Calculated properties

formula	symmetry	system	functional	remark	surface energy [J/m²]
tungsten titanium vanadium oxide (W2TiVO8)	No. 44	(010)-oriented surface, 10.1 Å film	r2SCAN meta-GGA	doubtful: it includes the strain energy of another functional's geometry	0.89
La4SbSe2S	Imma	(110) surface, 15.2 Å film	PET-OMat-S (machine-learned potential)	-	0.42
calcium indium germanide (CaIn2Ge2)	No. 164	(11-20)-oriented surface, 4.4 Å film	r2SCAN meta-GGA	-	0.71
Mg-Y-Sc compound MgY5Sc4	No. 123	(110)-oriented surface, 4.9 Å film	MACE-MPA-0 (machine-learned potential)	-	0.84
Hf2NiSi2	C2/m	(010) surface, 7.7 Å film	DFT (PBEsol)	-	2.61
Rh5Zn4Si	P4/mmm	(101) surface, 5.8 Å film	r2SCAN+D3(BJ)	-	2.60
strontium platinum oxide (SrPtO3)	No. 148	(11-20)-oriented surface, 11.1 Å film	HISS	doubtful: it includes the strain energy of another functional's geometry	1.29
Ca-Sc-Ni compound CaSc4Ni5	No. 123	(110)-oriented surface, 9.0 Å film	DFT (PBEsol)	-	1.30
Pd-Au-Sn compound Pd4Au3Sn2	No. 12	(010)-oriented surface, 8.3 Å film	HSE06 hybrid DFT	doubtful: it includes the strain energy of another functional's geometry	1.09
alpha-CsReO4	I41/amd	(001) surface, 11.0 Å film	DFT (PBEsol)	-	0.12
IrP2	P21/c	(010) surface, 11.6 Å film	HISS	doubtful: it includes the strain energy of another functional's geometry	2.10
sodium radium iridium hydride (NaRaIrH6)	No. 216	(110)-oriented surface, 8.4 Å film	PET-MAD-S 1.6 (machine-learned potential)	doubtful: the cells may differ in a second way, such as a distortion that only some of them made, so their differences needn't come from the stated change	0.41
scandium silver germanide (ScAgGe)	No. 189	(10-10)-oriented surface, 19.7 Å film	DFT (PBEsol)	-	1.49
Mo-Pt-Pd compound MoPt3Pd3	No. 176	(0001)-oriented surface, 11.2 Å film	vdW-DF3-opt2	-	2.05
CoCrAs2	Pmn21	(010) surface, 10.7 Å film	DFT (PBEsol)	-	2.02
InGaPSb(010) slab	No. 8	6.3 Å film	PET-MAD-S 1.6+D3(BJ) (machine-learned potential)	-	0.70
In-Sn compound In4Sn5	No. 12	(010)-oriented surface, 4.8 Å film	PET-MAD-S 1.6 (machine-learned potential)	-	0.35
Pb3S2Te(010) slab	No. 15	13.0 Å film	LAK	doubtful: it includes the strain energy of another functional's geometry	0.17
Sn2Ge3S2Se3	Cm	(010) surface, 4.0 Å film	WC	doubtful: it includes the strain energy of another functional's geometry	0.24
monoclinic germanium(IV) oxide(001) slab	-	7.0 Å film	r2SCAN+rVV10	doubtful: it includes the strain energy of another functional's geometry	1.76
Cd4ZnS4Te(11-20) slab	No. 160	8.3 Å film	r2SCAN+D3(BJ)	-	0.42
Sr-Ag-Ga-Sn compound SrAg2GaSn	No. 44	(010)-oriented surface, 6.7 Å film	DFT (PBEsol)	-	0.84
Mn-Pt-Al compound MnPt2Al4	No. 166	(10-11)-oriented surface, 10.8 Å film	MACE-MPA-0 (machine-learned potential)	-	1.58
lanthanum chromium oxide (La2CrO6)	No. 15	(001)-oriented surface, 8.0 Å film	DFT (PBEsol)	-	0.62